{"formula": "amorphous InGaZnO4", "case": "O atom (bonded to 1 In, 1 Ga and 1 Zn; 3.25 Å from the defect) at an O vacancy (charge 0; the missing O was bonded to 1 In and 2 Zn; nearest metals Zn at 1.9 Å, In at 1.9 Å, Zn at 2.3 Å, Ga at 2.8 Å and Ga at 3.0 Å)", "xc": "HSE06 on r2SCAN geometries", "remark": "such values missed their lab check; a learned potential made the glass", "quadrupole coupling C_Q of ¹⁷O [MHz]": 5.43}